| compound | space group | case | theory | result |
|---|---|---|---|---|
| B1 silver chloride | - | Zn substitutional on Ag, 1 in 16 | DFT (LDA) | cell length a 5.358 Å; average distance from the dopant site to its 6 nearest neighbors 2.480 Å; relative change in mean atomic volume 0.247 % |
| ZrTa4C5 | I4/m | neutral Ta-site vacancy, 30-atom cell | DFT-PBE | mean density of states in a window of roughly ±0.4 eV centred on EF 0.250 states/eV per atom |
| MgCdZnO3 | P21 | neutral Mg-site vacancy, 24-atom cell | DFT-PBEsol | average outward displacement of the defect's nearest neighbors 0.181 Å; greatest distance moved by any host atom 0.355 Å |
| NbNiAl2 | I-4m2 | (100) face, 5.7 Å film | DFT (LDA) | workfunction 4.08 eV |
| YZrCl2 | R3m | ultrathin sheet, 2 layers | DFT (LDA) | mean density of states in a window of roughly ±0.2 eV centred on EF 0.946 states/eV per atom |
| rocksalt barium oxide | - | - | PBE+D3(BJ) | harmonic mean of the directional hole effective masses 1.029 m_0 |
| InAlCTe | R3m | (11-20) face, 3.9 Å film | DFT-PBE | IP 5.04 eV |
| K8Ag2Au2Bi3Sb | Cm | - | DFT-PBE | electron effective mass m* 0.22 m_0 |
| GaAlAsSb | P3m1 | (11-20) face, 4.2 Å film | DFT-PBE | IP 5.35 eV |
| CaPd2Si2 | I4/mmm | neutral Si-site vacancy, 25-atom cell | DFT-PBEsol | mean density of states in a window of roughly ±0.4 eV centred on EF 0.503 states/eV per atom |
| Ga2AlPSb2 | P3m1 | (11-20) face, 6.3 Å film | DFT-PBE | IP 4.82 eV |
| SiO2 | - | (100) film, about 8 Å thick | DFT-PBEsol | IP 8.01 eV |